Simulation summary

Calculations on N on O's site in Ba2ZrTiO6 (Fm-3m) with r2SCAN with HSE06 band edges yield an unpaired electron count at charge +3 of 2, an unpaired electron count at charge +2 of 1, an unpaired electron count at charge +1 of 0.00, an unpaired electron count at charge 0 of 1 and an unpaired electron count at charge -1 of 0.00.
With r2SCAN+rVV10 with HSE06 band edges, we obtain for the point defect F<sub>Se</sub> in gamma-GaSe (position 3a, x/a = 0, y/b = 0, z/c = 0.29) an unpaired electron count at charge +1 of 0.00, an unpaired electron count at charge 0 of 1 and an unpaired electron count at charge -1 of 0.00.